Relaxed structures from a DFT study of these cases:
- bulk polar (Pca21) Hf0.5Zr0.5O2; ordered alloy, stress-free
- bulk bcc Mo; stress-free
- a shorted capacitor of polar (Pca21) Hf0.5Zr0.5O2 (001) between Mo(110) electrodes; 8 cation planes thick, ordered alloy, bcc Mo strained to fit the film, abrupt single-domain model

They can include metastable forms, forms that only their symmetry keeps from distorting, and reference structures, such as a clean host or a free molecule. Many lattices were held, and may come from another functional. Learned potentials proposed many of the starting structures, and made any amorphous part.

A periodic stack of film and electrode (21 Hf, 61 Mo, 102 O and 21 Zr atoms), relaxed in r2SCAN+rVV10 with its third lattice vector free:
205
Lattice="5.2453 0 0 0.0046 15.1053 0 1.8948 -5.0004 31.6506" pbc="T T T"
Zr 2.579 2.537 0.009
Hf 5.132 4.995 0.064
O 0.793 1.593 0.578
O 3.41 5.974 0.628
O 3.407 11.023 0.644
O 0.777 11.632 0.728
O 3.469 0.961 0.769
O 0.831 6.601 0.801
O 1.442 3.96 1.102
O 4.036 8.578 1.143
O 4.077 3.593 1.206
O 1.397 9.072 1.159
O 4.034 13.614 1.191
O 1.391 14.113 1.192
Zr 2.822 -0.097 2.527
Hf 0.196 2.577 2.458
Zr 2.797 4.993 2.478
Hf 0.195 7.678 2.496
Zr 2.808 10.035 2.465
Hf 0.198 12.683 2.489
O 1.957 1.637 3.133
O 4.595 0.914 3.211
O 4.571 5.961 3.153
O 1.951 6.69 3.186
O 4.585 10.996 3.179
O 1.963 11.733 3.176
O 3.869 3.595 3.708
O 1.219 3.982 3.676
O 3.879 8.642 3.706
O 1.245 9.05 3.716
O 1.251 14.064 3.75
O 3.902 13.65 3.752
Hf 5.102 -0.089 5.04
Zr 2.483 2.61 5.006
Hf 5.094 4.952 4.99
Zr 2.481 7.654 5.02
Hf 5.1 9.995 5.01
Zr 2.477 12.684 5.047
O 3.332 5.914 5.643
O 3.329 0.883 5.675
O 0.709 1.625 5.69
O 0.694 6.672 5.662
O 3.335 10.96 5.67
O 0.704 11.706 5.707
O 4.047 3.572 6.245
O 1.402 3.992 6.232
O 4.049 8.619 6.249
O 1.401 9.036 6.247
O 4.044 13.65 6.293
O 1.401 14.067 6.292
Hf 5.436 2.623 7.53
Zr 2.817 4.965 7.531
Hf 5.439 7.656 7.522
Zr 2.811 10.005 7.544
Zr 2.818 -0.069 7.571
Hf 5.445 12.703 7.563
O 1.98 6.712 8.13
O 4.589 0.91 8.231
O 1.959 1.658 8.187
O 4.604 5.924 8.163
O 4.595 10.987 8.203
O 1.964 11.739 8.21
O 1.248 -1.027 8.835
O 3.894 3.571 8.777
O 1.248 3.996 8.775
O 3.894 8.623 8.77
O 1.251 9.039 8.763
O 3.9 13.656 8.833
Hf 5.088 4.945 10.043
Zr 2.48 7.64 10.048
Hf 5.113 9.997 10.04
Hf 5.08 -0.089 10.106
Zr 2.474 2.609 10.067
Zr 2.464 12.709 10.109
O 3.288 5.864 10.608
O 0.657 6.704 10.618
O 3.315 0.876 10.746
O 0.688 1.635 10.728
O 3.334 10.967 10.681
O 0.705 11.714 10.774
O 4.022 3.561 11.311
O 1.38 3.989 11.31
O 4.048 8.626 11.281
O 1.397 9.048 11.26
O 4.024 -1.46 11.391
O 1.38 -1.02 11.385
Hf 5.455 7.656 12.516
Zr 2.813 10.044 12.538
Hf 5.422 2.598 12.574
Zr 2.816 4.956 12.559
Zr 2.822 -0.074 12.674
Hf 5.461 12.718 12.651
O 2.056 6.796 12.95
O 4.645 5.865 13.056
O 1.961 1.682 13.231
O 4.591 10.994 13.241
O 4.618 0.86 13.272
O 1.991 11.767 13.264
O 1.282 9.076 13.747
O 3.907 3.529 13.841
O 1.233 3.998 13.839
O 3.939 8.649 13.779
O 3.915 -1.473 13.964
O 1.272 -1.019 13.953
Zr 2.524 7.66 14.911
Hf 5.043 4.953 15.022
Zr 2.417 2.661 15.119
Hf 5.119 9.98 15.057
Hf 5.087 -0.117 15.192
O 3.077 5.73 15.238
O 5.811 6.836 15.219
Zr 2.493 12.663 15.229
O 3.218 0.849 15.639
O 5.846 1.695 15.749
O 3.303 10.859 15.736
O 5.881 11.746 15.698
O 1.49 9.029 16.189
O 3.9 3.681 16.396
O 1.248 4.08 16.394
O 4.182 8.575 16.374
O 1.39 -1.074 16.5
O 4.013 -1.428 16.57
Mo 2.763 5.31 17.244
Mo 5.899 7.431 17.222
O 4.462 6.151 17.397
Mo 2.807 0.062 17.542
Mo 5.359 2.712 17.537
Mo 2.906 9.77 17.499
Mo 5.514 -2.564 17.649
O 4.132 1.353 18.028
O 1.956 11.564 17.986
O 4.489 10.899 18.067
O 1.517 1.462 18.198
O 5.443 -0.803 18.633
O 2.486 3.866 18.587
O 1.721 6.381 18.569
O 1.172 8.976 18.553
O 5.196 4.195 18.938
O 3.609 8.407 18.949
O 2.722 -1.321 18.959
Mo 1.271 2.789 19.923
Mo 1.923 -2.913 19.962
Mo 1.498 0.118 19.952
Mo 4.813 11.13 20.131
Mo 4.387 -1.475 20.172
Mo 3.994 1.412 20.172
Mo 3.553 4.253 20.213
Mo 2.977 6.871 20.218
Mo 5.284 8.313 20.197
Mo 2.408 9.631 20.171
Mo 5.822 5.65 20.251
Mo 5.369 0.72 22.229
Mo 2.525 2.102 22.25
Mo 3.4 -3.416 22.313
Mo 5.843 -2.002 22.3
Mo 2.949 -0.666 22.291
Mo 4.919 3.457 22.308
Mo 1.992 4.821 22.295
Mo 1.567 7.617 22.338
Mo 3.9 8.977 22.344
Mo 6.257 10.36 22.331
Mo 4.416 6.24 22.357
Mo 1.984 -2.708 24.491
Mo 4.404 -1.333 24.468
Mo 1.559 0.046 24.469
Mo 3.93 1.398 24.47
Mo 6.313 2.758 24.48
Mo 3.455 4.135 24.497
Mo 5.841 5.512 24.493
Mo 2.956 6.885 24.494
Mo 5.336 8.292 24.519
Mo 2.476 9.67 24.514
Mo 4.847 11.034 24.495
Mo 2.936 -0.676 26.646
Mo 4.38 6.18 26.649
Mo 3.922 8.948 26.648
Mo 3.43 -3.365 26.696
Mo 5.811 -2.056 26.699
Mo 5.325 0.69 26.667
Mo 2.497 2.123 26.701
Mo 4.868 3.461 26.685
Mo 1.993 4.816 26.715
Mo 6.8 7.582 26.654
Mo 6.28 10.349 26.689
Mo 4.014 1.341 28.703
Mo 5.309 8.151 28.693
Mo 2.57 9.709 28.706
Mo 6.828 0.03 28.767
Mo 5.787 5.596 28.765
Mo 4.893 -4.199 28.919
Mo 1.871 -2.871 28.941
Mo 4.354 -1.459 28.878
Mo 6.279 2.653 28.934
Mo 3.436 4.322 28.902
Mo 2.886 6.874 28.893
O 3.237 -0.014 30.131
O 6.051 -1.287 30.262
O 5.283 4.169 30.251
O 2.625 8.469 30.397
O 5.221 9.31 30.434
O 2.537 3.33 30.467
Zr 4.344 2.648 31.599
Hf 6.975 4.995 31.616
Zr 4.329 7.709 31.612
Hf 6.966 9.98 31.595

A periodic stack of film and electrode (21 Hf, 61 Mo, 102 O and 21 Zr atoms), relaxed in r2SCAN+rVV10 with its third lattice vector free:
205
Lattice="5.2453 0 0 0.0046 15.1053 0 0.6881 -7.0573 31.8492" pbc="T T T"
O 3.154 1.067 0.731
O 0.536 1.446 0.679
O 3.145 11.133 0.727
O 0.517 11.502 0.729
O 3.22 6.239 0.808
O 0.604 6.324 0.875
O 1.775 8.575 1.15
O 1.793 3.536 1.196
O 4.418 3.969 1.25
O 4.42 9.02 1.185
O 1.84 13.558 1.234
O 4.455 14.066 1.219
Zr 2.808 -0.126 2.437
Hf 0.19 2.596 2.431
Hf 0.164 7.643 2.442
Zr 2.796 9.949 2.421
Hf 0.195 12.677 2.444
Zr 2.78 4.936 2.453
O 1.844 1.524 3.231
O 4.481 0.981 3.26
O 4.446 6.037 3.306
O 1.817 6.563 3.286
O 4.462 11.055 3.272
O 1.83 11.575 3.266
O 3.841 3.578 3.686
O 1.199 3.959 3.676
O 3.843 8.609 3.681
O 1.201 8.99 3.671
O 3.867 13.63 3.681
O 1.223 14.027 3.686
Zr 2.483 2.544 4.946
Hf 5.101 9.985 4.947
Hf 5.102 -0.091 4.951
Hf 5.096 4.949 4.956
Zr 2.484 7.578 4.96
Zr 2.493 12.612 4.953
O 3.356 0.885 5.723
O 0.733 1.542 5.756
O 3.369 5.94 5.77
O 0.742 6.564 5.797
O 3.381 10.974 5.774
O 0.75 11.589 5.796
O 1.442 -1.131 6.229
O 4.082 3.574 6.233
O 1.444 3.915 6.227
O 4.096 8.616 6.247
O 1.449 8.945 6.237
O 4.094 13.639 6.226
Zr 2.802 -0.104 7.489
Hf 0.19 2.588 7.488
Zr 2.801 4.927 7.503
Hf 0.188 7.61 7.509
Zr 2.804 9.952 7.504
Hf 0.185 12.647 7.502
O 4.574 0.904 8.236
O 1.936 1.594 8.239
O 4.55 5.959 8.297
O 1.93 6.617 8.277
O 4.528 11.008 8.35
O 1.919 11.621 8.294
O 3.855 -1.465 8.756
O 1.225 -1.109 8.771
O 3.864 3.573 8.78
O 1.213 3.95 8.783
O 3.851 8.614 8.812
O 1.214 8.969 8.805
Hf 5.11 -0.101 9.995
Zr 2.461 2.595 10.026
Hf 5.086 4.926 10.044
Hf 5.1 9.936 10.046
Zr 2.508 12.622 10.034
Zr 2.474 7.58 10.058
O 3.335 0.87 10.694
O 0.719 1.57 10.775
O 3.336 5.896 10.79
O 0.695 6.618 10.8
O 0.756 11.587 10.815
O 3.452 11.011 10.976
O 4.08 -1.463 11.261
O 1.419 -1.137 11.294
O 4.045 3.549 11.326
O 1.403 3.956 11.328
O 4.074 8.598 11.37
O 1.436 8.971 11.376
Hf 5.397 -2.485 12.517
Zr 2.803 -0.042 12.484
Hf 5.441 2.596 12.568
Zr 2.821 4.897 12.607
Hf 5.449 7.579 12.608
Zr 2.83 9.896 12.631
O 4.619 0.86 13.199
O 1.973 1.639 13.224
O 4.597 5.884 13.302
O 1.984 6.662 13.251
O 1.855 11.599 13.252
O 3.883 -1.419 13.738
O 1.241 -1.153 13.79
O 4.391 11.147 13.811
O 3.887 3.502 13.875
O 1.241 3.956 13.886
O 3.933 8.593 13.924
O 1.267 8.974 13.957
Zr 2.544 -2.443 14.899
Hf 5.062 -0.116 15.026
Zr 2.414 2.558 15.124
Hf 5.041 4.849 15.146
Zr 2.447 7.468 15.152
Hf 5.14 9.827 15.243
O 3.257 0.761 15.603
O 0.637 1.579 15.651
O 3.223 5.719 15.686
O 0.633 6.586 15.777
O 1.303 11.33 15.885
O 1.377 -1.216 16.22
O 4.038 -1.542 16.368
O 3.938 8.484 16.419
O 3.946 3.414 16.453
O 1.243 3.919 16.469
O 1.371 8.824 16.608
O 4.15 11.025 16.717
Hf 5.562 -2.637 17.34
Zr 2.756 -0.121 17.524
Hf 5.383 2.454 17.617
Zr 2.778 4.661 17.721
Hf 5.341 7.513 17.693
Zr 2.833 9.808 17.731
O 2.032 1.739 17.936
O 4.645 0.616 17.999
O 4.107 6.047 18.141
O 1.618 -3.835 18.542
O 1.465 6.168 18.503
O 1.288 -1.258 18.7
Mo 2.047 2.099 20.048
Mo 4.743 0.637 20.095
Mo 3.065 -3.459 20.241
Mo 4.361 3.366 20.233
Mo 1.452 4.744 20.205
Mo 4.026 6.125 20.244
Mo 1.325 7.525 20.214
Mo 3.7 8.849 20.245
Mo 0.707 10.135 20.157
Mo 5.307 -2.112 20.329
Mo 2.465 -0.727 20.363
Mo 0.629 2.663 22.325
Mo 2.997 4.055 22.342
Mo 5.416 5.443 22.346
Mo 4.477 -4.182 22.365
Mo 1.585 -2.824 22.402
Mo 3.973 -1.431 22.403
Mo 1.086 -0.026 22.366
Mo 3.471 1.321 22.355
Mo 2.555 6.808 22.362
Mo 4.96 8.185 22.392
Mo 2.079 9.585 22.371
Mo 2.075 2.001 24.519
Mo 4.454 3.362 24.51
Mo 1.587 4.732 24.502
Mo 3.973 6.117 24.535
Mo 1.123 7.506 24.536
Mo 3.505 8.883 24.546
Mo 0.62 -4.87 24.572
Mo 3.021 -3.489 24.591
Mo 5.399 -2.121 24.575
Mo 2.525 -0.721 24.572
Mo 4.913 0.633 24.56
Mo 0.64 2.67 26.723
Mo 3.007 4.047 26.69
Mo 5.398 5.437 26.672
Mo 2.544 6.834 26.652
Mo 2.061 -5.55 26.801
Mo 4.424 -4.19 26.773
Mo 1.593 -2.801 26.755
Mo 4.003 -1.428 26.768
Mo 1.126 -0.028 26.751
Mo 3.5 1.314 26.774
Mo 4.916 8.176 26.751
Mo 1.646 4.839 28.683
Mo 2.603 -0.68 28.833
Mo 4.441 3.309 28.805
Mo 5.761 -4.784 28.906
Mo 3.924 6.065 28.891
Mo 1.141 7.475 28.883
Mo 3.008 -3.5 29.003
Mo 5.504 -2.127 28.952
Mo 5.034 0.709 28.998
Mo 3.588 8.626 28.998
Mo 1.963 2.151 29.064
O 1.737 -6.056 30.189
O 1.258 -3.499 30.344
O 3.799 2.011 30.336
O 4.091 -0.598 30.354
O 4.353 4.675 30.415
O 4.505 -5.435 30.478
O 1.442 -1.085 30.489
O 1.747 3.821 30.458
O 0.999 1.423 30.727
O 3.798 7.142 30.668
O 1.237 6.669 30.828
O 3.755 -3.069 30.875
Mo 5.418 -6.97 31.52
Mo 2.795 -4.705 31.536
Mo 2.567 0.261 31.541
Mo 5.304 3.186 31.529
Mo 2.686 5.378 31.495
Mo 5.228 -1.879 31.615
